compound & symmetry & theory & result \\
\hline
tetragonal CdAuZr$_{2}$ & P4mm & DFT (PBEsol) & elastic constant C13 102.7 GPa; elastic constant C33 143.7 GPa; elastic constant C44 69.81 GPa; Drude plasma energy (mean over directions) 3.567 eV; Drude plasma energy (in the basal plane) 4.052 eV; Drude plasma energy (along c) 2.307 eV \\
hexagonal scandium monotelluride (ScTe) & P$\bar{6}$m2 & DFT (PBEsol) & elastic constant C13 48.18 GPa; elastic constant C33 166.6 GPa; elastic constant C44 63.90 GPa; Poisson's ratio (Hill average) 0.231; longitudinal speed of sound in a polycrystal 4.760 km/s; transverse speed of sound in a polycrystal 2.814 km/s \\
tetragonal ordered AlAs$_{0.5}$Sb$_{0.5}$ & P$\bar{4}$m2 & DFT (LDA) & elastic constant C13 48.28 GPa; elastic constant C33 96.24 GPa; elastic constant C44 44.93 GPa; Poisson's ratio (Hill average) 0.269; Vickers hardness (empirical estimate) 5.315 GPa; longitudinal speed of sound in a polycrystal 5.193 km/s \\
CsScS2 & P-3m1 & DFT (PBEsol) & elastic constant C13 24.53 GPa; elastic constant C33 120.3 GPa; elastic constant C44 24.20 GPa; Poisson's ratio (Hill average) 0.260; longitudinal speed of sound in a polycrystal 4.705 km/s; transverse speed of sound in a polycrystal 2.680 km/s \\
rhombohedral Be$_{4}$CdS$_{2}$Se$_{3}$ & R3m & DFT (PBEsol) & elastic constant C13 40.71 GPa; elastic constant C33 172.2 GPa; elastic constant C44 35.05 GPa; Poisson's ratio (Hill average) 0.268; longitudinal speed of sound in a polycrystal 5.587 km/s; transverse speed of sound in a polycrystal 3.146 km/s \\
tetragonal Zn$_{2}$CdBeS$_{4}$ & I$\bar{4}$2m & DFT (PBEsol) & elastic constant C13 63.05 GPa; elastic constant C33 99.45 GPa; elastic constant C44 46.82 GPa; Poisson's ratio (Hill average) 0.307; longitudinal speed of sound in a polycrystal 5.451 km/s; transverse speed of sound in a polycrystal 2.877 km/s \\
rhombohedral SrPH & R3m & DFT (PBEsol) & elastic constant C13 24.72 GPa; elastic constant C33 63.26 GPa; elastic constant C44 33.21 GPa; Poisson's ratio (Hill average) 0.247; longitudinal speed of sound in a polycrystal 4.730 km/s; transverse speed of sound in a polycrystal 2.743 km/s \\
tetragonal Na$_{2}$CsBN$_{2}$ & I4/mmm & rev-vdW-DF2 & elastic constant C13 28.74 GPa; elastic constant C33 66.28 GPa; elastic constant C44 18.12 GPa; Poisson's ratio (Hill average) 0.281; longitudinal speed of sound in a polycrystal 4.489 km/s; transverse speed of sound in a polycrystal 2.476 km/s \\